DFT results

Compound & Space group & System & Functional & Remark & Result \\
\hline
lanthanum yttrium oxide (LaYO₃) & Imma & Ca replacing La, 1 of 6 replaced & optPBE-vdW & - & total spin magnetic moment of the cell 0.906 μB; max. atomic spin moment m_s 0.402 μB \\
F₇FeNa₂Ni weberite & - & neutral Fe monovacancy, 44-site supercell & GGA-PBEsol & not the ground state & total spin magnetic moment of the cell 20 μB; max. atomic spin moment m_s 3.940 μB \\
Mo2Se3Te & R3m & neutral Mo-on-Te antisite, 24-atom cell & SOGGA11 & - & total spin magnetic moment of the cell 2 μB; max. atomic spin moment m_s 1.395 μB \\
strontium scandium rhodium oxide (Sr₃ScRhO₆) & R3̄c & Na replacing Sr, 1 of 12 replaced & r²SCAN & - & total spin magnetic moment of the cell 1 μB; max. atomic spin moment m_s 0.144 μB \\
La2ScFeO6 & P-1 & neutral La vacancy, 30-atom cell & r²SCAN & not the ground state; doubtful & total spin magnetic moment of the cell 12 μB \\
sodium silver manganese telluride (NaAgMnTe₂) & P3m1 & As replacing Te (next to 1 Ag and 3 Mn), 1 of 12 replaced & DFT-LDA & not the ground state & total spin magnetic moment of the cell 29 μB; max. atomic spin moment m_s 4.645 μB \\
kutnahorite (C₂CaMnO₆) & - & Bi replacing Ca, 1 of 4 replaced & GGA-PBEsol & - & total spin magnetic moment of the cell 19 μB; max. atomic spin moment m_s 4.457 μB \\
Al2AsSb & P3m1 & neutral Sb vacancy (site 1 of 2), 32-atom cell & rev-vdW-DF2 & doubtful & total spin magnetic moment of the cell 0.445 μB; max. atomic spin moment m_s 0.049 μB \\
MnF2 & Pbcn & neutral H interstitial, 24-atom cell & r²SCAN & - & total spin magnetic moment of the cell 1 μB; max. atomic spin moment m_s 4.398 μB \\
Ge & P3̄m1 & substitutional vanadium dopant, 1 of 36 replaced & r²SCAN+D3(BJ) & doubtful: the moment doesn't fit the electron count, so bands are partly filled on this k-mesh & total spin magnetic moment of the cell 2.5 μB; max. atomic spin moment m_s 2.064 μB \\
vanadium niobium molybdenum telluride (V₂NbMoTe₈) & Pmm2 & neutral vanadium interstitial, 24-site supercell & HSE & doubtful & total spin magnetic moment of the cell 1.162 μB; max. atomic spin moment m_s 2.028 μB \\
As₂O₃ & C2 & Sn replacing As, 1 of 12 replaced & r²SCAN+rVV10 & - & total spin magnetic moment of the cell 1 μB; max. atomic spin moment m_s 0.124 μB \\